DFT results

PBEsol run on orthorhombic Co4Zr3Ge4 (space group Immm, orthorhombic) finished: E_f = -0.7 eV/atom